Simulation summary

Crystal, Space group, Case, Method, max. displacement of host atoms [Å]
orthorhombic La5Ge2Te, "Fmmm, orthorhombic", "neutral Te(i) defect, 32-atom cell", PBEsol, 1.159
monoclinic TaRhO4, "P2/c, monoclinic", "neutral Cu(i) defect, 48-atom cell", r2SCAN, 0.147
orthorhombic Hg4CdS2Se3, "Imm2, orthorhombic", "neutral Hg(i) defect, 30-atom cell", r2SCAN, 0.585
tetragonal ZnYSbO, "P4/nmm, tetragonal", "neutral Sb(i) defect, 32-atom cell", r2SCAN, 1.341
cubic NaCs2AsBr6, "Fm-3m, cubic", "neutral Cu(i) defect, 30-atom cell", PBEsol, 1.152
Ti2Ta2CoAl7, Imm2, "neutral H interstitial, 24-atom cell", r2SCAN, 0.095
monoclinic Ga4P3As, "Cc, monoclinic", "neutral O(i) defect, 32-atom cell", r2SCAN, 0.460
monoclinic Zn5Au6Mg, "C2/m, monoclinic", "neutral N(i) defect, 24-atom cell", r2SCAN, 0.503
cubic AuMg3N, "Pm-3m, cubic", "neutral Mg(i) defect, 40-atom cell", r2SCAN, 1.156
TaNiTe2, Pmna, "neutral Ni interstitial, 32-atom cell", r2SCAN+rVV10, 0.334
trigonal CdCa2I6, "P-31m, trigonal", "neutral Ca(i) defect, 27-atom cell", r2SCAN+D3(BJ), 0.412
orthorhombic AlAuCaSr, "Amm2, orthorhombic", "neutral Ca(i) defect, 24-atom cell", r2SCAN, 1.672
ilmenite cadmium metastannate, -, "neutral Cd(i) defect, 40-atom cell", r2SCAN, 0.436
YW4O12, I4/mmm, "neutral H interstitial, 34-atom cell", r2SCAN, 0.028
monoclinic Al4ZnO7, "C2/c, monoclinic", "neutral H(i) defect, 48-atom cell", r2SCAN, 0.471
tetragonal SnTiMg2, "P4/mmm, tetragonal", "neutral N(i) defect, 32-atom cell", r2SCAN, 0.160
tetragonal CdRb2Cl2Br2, "I4/mmm, tetragonal", "neutral Cu(i) defect, 35-atom cell", r2SCAN, 0.530
triclinic Ga3PAsSb, "P1, triclinic", "neutral Cu(i) defect, 24-atom cell", r2SCAN, 0.178
Zr6RuIn, R-3, "neutral In interstitial, 32-atom cell", r2SCAN, 2.463
Cu7Al, Fm-3m, "neutral H interstitial, 32-atom cell", r2SCAN, 0.042
trigonal Cs3H2F, "P-3m1, trigonal", "neutral Li(i) defect, 24-atom cell", r2SCAN, 0.740
hexagonal MoHfN2, "P-6m2, hexagonal", "neutral Hf(i) defect, 32-atom cell", PBEsol, 1.742
tetragonal GaIn3P4, "I-42m, tetragonal", "neutral Cu(i) defect, 32-atom cell", r2SCAN, 0.078
trigonal HgLiRbF6, "P312, trigonal", "neutral Li(i) defect, 27-atom cell", r2SCAN, 0.322